Simulation summary

Compound; Space group; Case; Functional; Remark; Result
interface-adjacent H interstitial in the Si3N4/GaN(1-100) heterostructure; -; 5.8 Å into the GaN from interface 2, bonded to 1 Ga + 1 N at charge +1, bonded to 3 Ga at charge -1; hybrid DFT (HSE06); "one site in one model; one charge is only metastable; the H stays a proton, with its electrons on the stack's own atoms; this method missed its lab check; includes rebonding"; "vertical level above valence band of GaN (charge 0 to +1) 2.50 eV; relaxation energy after the vertical transition (charge 0 to +1) 1.02 eV; mass-weighted displacement ΔQ between the charge states (+1/0) 7.1 amu^½ Å"
indium zinc oxide (amorphous, 5 In per 1 Zn); -; "O atom (bonded to 4 In; to 3 In and 1 Zn without the defect; 2.28 Å from the defect) at an O vacancy with one H 3.4 Å away (charge -1; as H on metal; the missing O was bonded to 3 In and 1 Zn; the metals nearest to the vacant site are In at 1.7 Å, In at 2.0 Å, In at 2.4 Å, In at 2.5 Å and Zn at 3.7 Å)"; LAK on r²SCAN geometries; "such values missed their lab check; a learned potential made the glass; the structure isn't a minimum in HSE06; it may ionize in a larger cell; metals trap two of the electrons, and in HSE06 such forms are almost never as stable as charge +1"; quadrupole coupling C_Q of ¹⁷O -3.65 MHz
cubic Y2O3; -; Ge substituting for Y paired with an O monovacancy, charge +1, on the Y site with 6 O at 2.25 to 2.33 Å, atom: O with 1 Ge at 1.92 Å and 3 Y at 2.34 to 2.41 Å, 1.9 Å from the defect; HSE06 ΔSCF on r²SCAN geometries; such values missed their lab check; core-level O 1s binding-energy shift (relative to the perfect crystal) 0.58 eV
InGaZnO4 glass; -; reaction In-O + NH3 → In-NH2 + H-O of one molecule with one In-O bond, mean from a sample of 3 typical bonds; rev-vdW-DF2 on r²SCAN+rVV10 geometries; "barely checked against measurements; a learned potential made the glass; probably about 0.2 eV too low, to judge by coupled cluster on molecules; the search is unsure in glasses with a metal; at some sites the attacked bond doesn't fully break"; transition-state energy (relative to the free gas and the empty glass) 2.34 eV
HCOOH adsorbed on Mo(321) precovered with 2.4 (Cp) per nm²; -; 1.67 nm² cell; rev-vdW-DF2; the layer has a lower arrangement that the search missed; "shortest bond from adsorbate O to surface Mo 2.19 Å; shortest bond from adsorbate C to surface Mo 2.35 Å; longest O-C bond length within the adsorbate 1.49 Å; C-H bond length within the adsorbate 1.12 Å; O-H bond length within the adsorbate 1.00 Å"
β-Ga2O3; C2/m; Hf on Ga's site next to N on O's site, in its lowest form at each charge; DFT (r2SCAN); "the pair may not be bound; not checked against measurements"; "lowest principal value of the elastic dipole (positive if it expands the crystal) (charge +2, Fermi level at the valence band top) -0.3 eV; middle principal value of the elastic dipole (positive if it expands the crystal) (charge +2, Fermi level at the valence band top) 15.7 eV; highest principal value of the elastic dipole (positive if it expands the crystal) (charge +2, Fermi level at the valence band top) 16.9 eV"
amorphous HfO2 on amorphous InGaZn4O7; -; "Hf atom (bonded to 6 O at 1.98 to 2.15 Å; 2.5 Å from the defect's centre; 1.2 Å into the amorphous HfO2 from the interface) at an O vacancy with added H (charge +3; 1.0 Å into the amorphous HfO2 from the interface) in a stack"; r²SCAN ΔSCF on HSE06 geometries; "atoms' shifts narrowly missed their lab check; one small model of the interface; includes a wider rearrangement of the stack; atoms move off their sites; the passivant doesn't stay bonded at the defect; the frozen core made Hf's shifts 21% too large in test molecules"; core-level Hf 4f binding-energy shift (relative to the same atom without the defect) 0.33 eV
amorphous phase of Ru36Ta54N10; -; melt-quench model; LDA on PBEsol geometries; a learned potential made the glass; density of states at the Fermi level 0.71 states/(eV atom)
otherwise uncovered (110) surface of GaSb; -; "reaction C(CH3)3* → H* + CH2C(CH3)2(g) (β-hydride elimination; the group's β H atom goes to a surface Sb atom that is bonded to its site) at two bonded surface atoms (Ga-C(CH3)3 and bare Sb), 1.58 nm² slab cell"; HSE06-D3(BJ)//r²SCAN+rVV10; not checked against measurements; desorption energy of the gaseous product 0.17 eV
the aqueous cleavage of the Si-H bond of Si(SiH3)2(OH)-H (a cluster model of silicon) by OH⁻ with N(CH3)4⁺; -; 3 further explicit waters, etchant at 1 mol/L, its parts already together, associative path; ωB97M-V/C-PCM//B3LYP-D4; "this method missed its lab check; no saddle was found, so a constrained structure stands in for it"; Gibbs energy of the second transition state relative to the separated reactants (Si-H breaks, 25 °C) 24.2 kJ/mol
reaction cyclo[CCCH2CCHCHCHCH]* → CH2CCHCHCHCHCC* on Al/Cu-terminated θ-CuAl2(101); -; -; r²SCAN+rVV10//rev-vdW-DF2; the same calculation in rev-vdW-DF2 missed its lab check; activation barrier from the adsorbed reactant 1.19 eV
splitting of chemisorbed CH3CH(CH3)NH2 into adsorbed CH3CH(CH3)NH and a hydrogen adatom on Al-terminated Ni2Al3(10-11); -; -; harmonic transition-state theory on optB88-vdW//rev-vdW-DF2; the same calculation in rev-vdW-DF2 missed its lab check on barriers; "log10 of the forward rate constant in s⁻¹ (200 °C) 7.1; log10 of the forward rate constant in s⁻¹ (300 °C) 8.2; log10 of the forward rate constant in s⁻¹ (400 °C) 9.0; log10 of the backward rate constant in s⁻¹ (300 °C, per site at unit coverages) -2.0; log10 of the reaction probability per collision from the gas (300 °C) 0.0"
one Ar atom on free-standing graphene with a trivacancy; -; -; r²SCAN+rVV10; -; zero-point correction to the energy relative to the free gas (at the transition state for passing through) 0.051 eV
Ge(110), with one H on each top Ge atom, after adsorbing 1.5 O per nm²; -; removal of one surface atom as Ge(g), 1.36 nm² cell; HSE06//r²SCAN+rVV10; "not checked against measurements; an upper bound"; removal energy (at the easiest site found, with any ligands taken from the surface) 5.56 eV
vacant O site near the amorphous SiO2/monolayer MoS2 interface; -; 3.2 Å into the amorphous SiO2 from interface 1, total charge +1, reaction: Si-H-Si → Si-Si + H on a nearby anion; r²SCAN+rVV10 + harmonic transition-state theory; "one path at one site in one model; the products have a lower arrangement; only H's modes are counted; no tunnelling; not checked against measurements"; "kinetic isotope effect on the reverse rate, hydrogen over deuterium (at 125 °C) 4.3; kinetic isotope effect on the reverse rate, hydrogen over deuterium (at 400 °C) 2.5"
zinc blende GaAs; F-43m; Sn substituting for Ga paired with a Ga monovacancy, charge -1, spin 1/2, about C1 symmetry, nucleus: As with 3 Ga at 2.45 to 2.46 Å, with the most spin; DD-PBE0 on HSE06 geometries; "probably depends on the cell's size; sensitive to the k-mesh; the isotropic part lacks core polarization"; "isotropic ⁷⁵As hyperfine coupling a 305 MHz; axial ⁷⁵As hyperfine coupling b (A∥ = a + 2b) 122 MHz"
extra O atom at an interstitial site near the amorphous Al2O3/amorphous InGaZnO4 interface; -; 1.5 Å into the amorphous InGaZnO4 from interface 2, bonded to 1 In + 2 O at charge +2, bonded to 1 Al + 1 Ga + 1 In + 1 Zn at charge -2; hybrid DFT (HSE06); "one site in one model; a metastable level; the glass itself may hold the carrier; its depth differs with its charge; this method missed its lab check; includes rebonding"; mass-weighted displacement ΔQ between the charge states (0/-1) 14.1 amu^½ Å
cubic RuSi; Pm-3m; migration of the Co interstitial; DFT (r2SCAN); -; "Bader charge of Co (in the lowest state) -0.95 e; magnetic moment of Co (in the lowest state) 0 μB; relaxation volume (in the lowest state) 20.0 Å³; shortest Co-Si distance (in the lowest state) 2.03 Å; shortest Co-Ru distance (in the lowest state) 2.08 Å"
HfSiO4; I41/amd; Si on Hf's site next to a vacancy of Hf, in its lowest form at each charge; DFT (r2SCAN); "the supercell may bias an open shell's anisotropy; not checked against measurements"; "slope of the formation energy with tensile biaxial strain in the (001) plane (charge -1, Fermi level at the valence band top) 24 meV/%; slope of the formation energy with tensile strain under uniaxial stress along [100] (charge -1, Fermi level at the valence band top, minimum over orientations) -30 meV/%; slope of the formation energy with tensile strain under uniaxial stress along [100] (charge -1, Fermi level at the valence band top, maximum over orientations) 53 meV/%"
reaction CoCp2* → Co(cyclo[CCHCHCHCH])(Cp)* + H* on Co/Si-terminated CoSi(100) precovered with 5.1 CH3 per nm²; -; simulation cell of 1.56 nm² in the surface plane; harmonic transition-state theory on RPBE//rev-vdW-DF2; "may be too fast, as any rise to the separated fragments isn't counted; the reactant is unbound in this method, so this means little"; "log10 of the forward rate constant in s⁻¹ (200 °C) 10.8; log10 of the forward rate constant in s⁻¹ (300 °C) 11.2; log10 of the forward rate constant in s⁻¹ (400 °C) 11.5"
indium gallium oxide (amorphous, 1 In per 5 Ga); -; "O atom (bonded to 3 Ga; 3.29 Å from the defect) at an O vacancy holding one H (charge -1; as H on metal; the missing O was bonded to 3 Ga; nearest metals Ga at 1.8 Å, Ga at 1.8 Å, Ga at 2.0 Å, Ga at 3.3 Å and Ga at 3.6 Å)"; DFT (r2SCAN); "such values missed their lab check; a learned potential made the glass; metals trap two of the electrons, and in HSE06 such forms are almost never as stable as charge +1"; "quadrupole coupling C_Q of ¹⁷O 4.21 MHz; field-gradient asymmetry η 0.29"
formerly bare c-TaN(100) after exchanging 2.6 N per nm² for Cl at 3 Cl per N; -; reaction N(surface) + 3 HCl(g) → 3 Cl(surface) + NH3(g), lateral cell area of 0.77 nm²; r²SCAN+rVV10; "not checked against measurements; r2SCAN+rVV10's magnetism here may be an artefact; the starting surface has a lower form"; mean reaction energy (from 1.3 per nm² up to this coverage) -4.48 eV
amorphous Ta2O5 with one added Y atom; -; q = +3, midgap Fermi level, mean over the most stable site in each supercell; r²SCAN+rVV10 on r²SCAN geometries; "not checked against measurements; a learned potential made the glass"; "solution energy (against bulk Y) -7.68 eV; solution energy (against a free Y atom) -12.02 eV"
perovskite BaZrO3 supercell of 8 formula units with 2 Zr replaced by Ta and 1 Ba removed; -; minimum-energy configuration among those examined, no residual stress, sp. gr. R-3m; r²SCAN+rVV10; not checked against measurements; calculated band gap 3.50 eV
a Ge dangling bond (backed by three Ge) near the interface of GeO2 on Ge(001); -; 0.9 Å into the Ge from interface 1, total charge 0, reaction: Ge-H → bare Ge + H on a nearby anion; r²SCAN + harmonic transition-state theory; "one path at one site in one model; only H's modes are counted; no tunnelling; not checked against measurements"; "kinetic isotope effect on the forward rate, hydrogen over deuterium (at 125 °C) 2.3; kinetic isotope effect on the forward rate, hydrogen over deuterium (at 400 °C) 1.8"
amorphous TiSi2O6; -; reaction Si-O + H2O → Si-OH + H-O of one molecule with one Si-O bond, at one 1.61 Å bond picked as typical, with the attacked Si bonded to 4 O, and the leaving O to 2 Si at an angle of 155° to the bond; transition-state theory on r²SCAN+rVV10; "not checked against measurements; a learned potential made the glass; other bonds change too; includes the molecule's move from another atom, where it may react more easily; no tunnelling or back reaction"; "log10 of the prefactor in s⁻¹ (including the zero-point term, 25 °C) 13.8; log10 of the prefactor in s⁻¹ (including the zero-point term, 400 °C) 12.8; log10 of the prefactor in s⁻¹ (including the zero-point term, 900 °C) 12.5"
cubic InP; F-43m; Rh substituting for In, defect charge of +2; DFT (r2SCAN); -; "Bader charge of P (mean over 4 atoms 2.3 Å from the defect's centre) -0.52 e; Bader charge of In (mean over 11 atoms 4.1 Å from the defect's centre) 0.81 e"
monoclinic HfO2; P2_1/c; Ti substituting for Hf paired with an O interstitial, charge -1, spin 1/2, about C1 symmetry, nucleus: Ti with 7 O at 1.86 to 2.52 Å, part of the defect, 3.61 Å from the atom with the most spin; DD-PBE0 on HSE06 geometries; this charge is never the stable one; net spin on the atom (in its Voronoi cell) -0.001 electrons
interstitial O near the interface of SiO2 with the polar 4H-SiC faces, (0001) and (000-1); -; 3.9 Å from interface 2 on the amorphous SiO2 side, C face (000-1) of 4H-SiC, q = 0: 2 Si bonds, q = -2: 2 Si bonds; hybrid DFT (HSE06); "one site in one model; its rebonding leaves an atom further out short of a bond; the defect moves or rebonds away from this site; its depth differs with its charge"; "net spin moment (charge state -2) 0.00 μB; length of the O atom's shortest bond, to Si (charge state -2) 1.613 Å; intrinsic atomic orbital (IAO) charge of the O atom (charge state -2) -0.93 e"
gas-phase ligand exchange Ni(CH2CHCH2)Cp + SiF4 → NiCpF + SiF3CH2CHCH2; -; -; PW6B95-D3(BJ)//ωB97X-D3(BJ); not checked against measurements; transition-state enthalpy at 298 K (relative to the separated reactants, triplet path, step 1 of 2) 91.3 kJ/mol
hexagonal TaSi2; P6_222; Re impurity, chemical potentials bounded by the elemental phases or spontaneous vacancy formation, competing compounds not considered; PBEsol on r²SCAN geometries; not checked against measurements; "equilibrium activation energy of diffusion as an interstitial, from its most stable site (Ta-rich) 5.24 eV; equilibrium activation energy of diffusion as an interstitial, from its most stable site (Si-rich) 6.98 eV"
uncovered (111) face of aluminum; -; "C atom (in C4H10AlO; bonded to 3 H and Al) of the adsorbed product of the step AlMe2(OiPr) → AlMe(OiPr)* + Me*, adsorbed at an areal density of 0.91/nm²"; RPBE ΔSCF on r²SCAN+rVV10 geometries; "not checked against measurements; the product may have lower forms; the hole is probably overscreened in this small cell"; core-level C 1s binding-energy shift (relative to C bonded to 3 H and Al in gaseous AlMe2(OiPr), after adding the adsorbate-free surface's work function) -1.58 eV